| Crystal | Space group | System | Functional | Remark | Result |
|---|---|---|---|---|---|
| RuAgO₃(01-12) surface | R-3, #148 | outermost layer O, subsurface O | r2SCAN | - | occupied surface-state level above the bulk VBM 0.18 eV; scalar surface stress ½ Tr f (positive if tensile) 1.0 N/m |
| Cd₈Sr₃Ge₄(101) surface | I4/mmm, #139 | outermost layer Sr, subsurface Cd and Cd | r2SCAN | - | work function Φ 3.28 eV |
| monoclinic hafnium(IV) oxide | P2₁/c, #14 | Mg_Hf-Si_Hf pair | HSE06 | - | binding energy E_b for (Mg_Hf–Si_Hf)′′ from Mg_Hf′′ + Si_Hf× (positive means attraction) 0.60 eV |
| HgCu₂SiSe₃S | Cm, #8 | point defect F_Se, Wyckoff site 2a, (x, y, z) = (0.64, 0, 0.21), atomic chemical potentials minimizing the defect formation energy | r2SCAN with HSE06 band edges | - | formation energy with the Fermi level at midgap 1.00 eV |
| RhNiLa₂Ge₄(100) surface | Amm2, #38 | outermost layer LaNiGe₂, subsurface LaRhGe₂ | r2SCAN | - | work function Φ 3.85 eV |
| ScAlN (Sc fraction 0.969) | Fm-3m, #225 | configurationally random alloy | r2SCAN | - | formation energy from the elements -2.14 eV per atom |
| BaPb₂C₂O₆F₂(0001) surface | R-3m, #166 | outermost layer Pb, subsurface CO₃, from the bulk band edges | HSE06 | - | electron affinity χ 0.52 eV |
| W2Se3S | P-6m2 | Se vacancy, site 2g at 0 0 0.19, in the growth that favours it most | r2SCAN+rVV10 with HSE06 band edges | - | formation energy with the Fermi level at midgap 2.06 eV |
| CuRb₄Si₂O₇(10-1) surface | P-1, #2 | outermost layer Rb, subsurface Rb and 2 O | r2SCAN | - | out-of-plane displacement of outer rubidium atoms (positive away from the slab centre) -0.19 Å |
| Ag0.5Cu1.5ZnSiS4 | Pc | random alloy | r2SCAN | - | mixing energy 9.2 meV/atom; Ω (regular solution model) 0.196 eV per shared site; crystallographic density D_x 4.13 g/cm3; (V − V_Vegard)/V_Vegard -0.1 % |
| α-aluminum(III) oxide | R-3c, #167 | point defect F_O, Δμ at the growth limit of lowest defect ΔH_f | r2SCAN with HSE06 band edges | further charges may be stable | defect formation energy ΔH_D,q (q = +1, E_F = E_V) -3.90 eV; defect formation energy ΔH_D,q (q = -1, E_F = E_V) 11.46 eV |
| scandium orthovanadate | Cmcm, #63 | point defect Mg_Sc | r2SCAN with HSE06 band edges | - | spectral width of the emission at room temperature (e⁻ capture, initial q = 0) 0.74 eV |
| IGZO | R3m, #160 | point defect Rh_In | HSE06 | - | no-phonon line energy for electron trapping by the defect in charge state +1 2.00 eV; relaxation energy E_rel (electron capture, initial charge +1) 0.72 eV; mean phonon energy of the q → q − 1 electron-capture transition with q = +1 68 meV; lower bound on the electron–phonon coupling strength (Huang–Rhys S) for electron capture at defect charge +1 10.6; classical CC-diagram barrier to nonradiative electron trapping by a defect of charge +1 0.56 eV; peak photon energy emitted if electron capture by the +1 charge state is radiative 1.27 eV |
| C₁₆H₁₂CdCl₂N₄O₂(100) surface | C2/c, #15 | outermost layer Cl, subsurface Cd, from the bulk band edges | r2SCAN+rVV10 | - | electron affinity χ 4.45 eV |
| Ca₃PI₃(100) surface | I4₁32, #214 | outermost layer Ca, subsurface CaPI₃, from the bulk band edges | r2SCAN+rVV10 | - | E_vac − E_VBM 5.06 eV |
| rutile tin(IV) oxide | P4₂/mnm, #136 | migration of the Sc_Sn–Va_Sn pair, charge state -5 | HSE06 | r2SCAN's barrier changed by -0.33 eV from the smaller supercell to the larger, so it may not be converged in the cell's size; The guest and the vacancy have formal charges of one sign, so they may repel, and be kept together only by the definition | E_m (3D) 2.51 eV; highest solute-jump saddle-point energy E_sp 2.51 eV |